Calculated properties

r2SCANh gives orthorhombic Ca₃Sn₂O₇ (No. 36) an ion-clamped dielectric constant of 3.57, a lowest optical phonon frequency ω_opt(Γ) of 98 cm^-1 and a max. Gamma-point phonon frequency (incl. LO/TO splitting) of 732 cm^-1.

hybrid DFT (HSE06) predicts that AgGa(SeO4)2 (C2/m) has an ion-clamped dielectric constant of 2.92, a lowest optical phonon frequency ω_opt(Γ) of 26 cm^-1 and a max. Gamma-point phonon frequency (incl. LO/TO splitting) of 996 cm^-1.

PBEsol+U, on the structure from r2SCAN gives tetragonal Ca₂CuFeO₃Se (No. 129) an ion-clamped dielectric constant of 7.07.

DFT (r2SCAN) predicts that zircon-type hafnium silicate has an ion-clamped dielectric constant of 3.71, a lowest optical phonon frequency ω_opt(Γ) of 144 cm^-1 and a max. Gamma-point phonon frequency (incl. LO/TO splitting) of 1110 cm^-1. As measured, HfSiO4 (phase not stated) has an electronic permittivity of 3.8.

r2SCANh gives cubic zirconium tungstate (No. 198) an ion-clamped dielectric constant of 3.25, a lowest optical phonon frequency ω_opt(Γ) of 40 cm^-1 and a max. Gamma-point phonon frequency (incl. LO/TO splitting) of 1055 cm^-1.

DFT (r2SCAN) gives orthorhombic Mg₂HgS₃ (No. 43) an ion-clamped dielectric constant of 4.86.

r2SCANh gives alpha-quartz-type GaAsO4 (P3121) an ion-clamped dielectric constant of 2.80, a lowest optical phonon frequency ω_opt(Γ) of 44 cm^-1 and a max. Gamma-point phonon frequency (incl. LO/TO splitting) of 987 cm^-1.

DFT (r2SCAN) predicts that monoclinic SnV₄O₁₂ (No. 5) has an ion-clamped dielectric constant of 3.78, a minimum optical vibrational frequency of 70 cm^-1, a max. Gamma-point phonon frequency (incl. LO/TO splitting) of 1075 cm^-1, a largest principal refractive index of 2.07 and a maximum principal-axis Born charge Z* for V of 5.88 e.

DFT (r2SCAN) predicts that CaAl2O4 (Fd-3m) has an ion-clamped dielectric constant of 3.14, a minimum optical vibrational frequency of 233 cm^-1, a max. Gamma-point phonon frequency (incl. LO/TO splitting) of 802 cm^-1 and a Pekar factor 1/ε∞ − 1/ε_0 of 0.213.

r2SCANh predicts that tetragonal In₂MoO₆ (No. 136) has an ion-clamped dielectric constant of 5.30, a lowest optical phonon frequency ω_opt(Γ) of 60 cm^-1 and a max. Gamma-point phonon frequency (incl. LO/TO splitting) of 833 cm^-1.

HSEsol predicts that CdAuO2 (P-1) has an ion-clamped dielectric constant of 5.67, a lowest optical phonon frequency ω_opt(Γ) of 89 cm^-1 and a max. Gamma-point phonon frequency (incl. LO/TO splitting) of 724 cm^-1.

HSE06, on the structure from r2SCAN predicts that tetragonal Li₂MnSnSe₄ (No. 82) has an ion-clamped dielectric constant of 5.10.

hybrid DFT (HSE06) gives monoclinic HfSi₂O₆ (No. 15) an ion-clamped dielectric constant of 2.82, a lowest optical phonon frequency ω_opt(Γ) of 97 cm^-1 and a max. Gamma-point phonon frequency (incl. LO/TO splitting) of 1200 cm^-1.

DFT (r2SCAN) gives zinc-blende calcium telluride an ion-clamped dielectric constant of 3.94.

r2SCANh predicts that CuAu-ordered Ga₀.₅Al₀.₅As (No. 115) has an ion-clamped dielectric constant of 9.20, a lowest optical phonon frequency ω_opt(Γ) of 96 cm^-1 and a max. Gamma-point phonon frequency (incl. LO/TO splitting) of 400 cm^-1.

PBEsol+U predicts that ScNb2O6 (P21/c) has an ion-clamped dielectric constant of 6.87, a lowest optical phonon frequency ω_opt(Γ) of 102 cm^-1 and a max. Gamma-point phonon frequency (incl. LO/TO splitting) of 768 cm^-1.